r2SCAN gives Co7Dy2B3 [P6/mmm, hexagonal] a (ρλ)_max (worst transport axis) of 31.7 ×10⁻¹⁶ Ω m² and a current spin polarisation P of 21 %. r²SCAN+rVV10 predicts that AlY3S [Pnma, orthorhombic] has a (ρλ)_max (worst transport axis) of 162 ×10⁻¹⁶ Ω m². r2SCAN gives Sc6FeIr5 [Immm] a (ρλ)_max (worst transport axis) of 42.6 ×10⁻¹⁶ Ω m². r2SCAN predicts that PtRu5V6 [Immm, orthorhombic] has a (ρλ)_max (worst transport axis) of 9.96 ×10⁻¹⁶ Ω m² and a current spin polarisation P of 18 %. r2SCAN gives GaLaSr [Cmcm, orthorhombic] a (ρλ)_max (worst transport axis) of 71.3 ×10⁻¹⁶ Ω m².